DFT results

r2SCAN+rVV10 run on polar orthorhombic (Pca21) ZrO2, clamped to the polar phase's (001) plane at +2% biaxial strain, in its own lowest orientation finished: Q_Bader(Zr), mean = 2.69 e, Q_Bader(O), mean = -1.35 e